First-principles data

With r2SCAN, we obtain for a (110)-oriented surface of Mn3SnN antiperovskite a surface energy of 1.17 J/m2.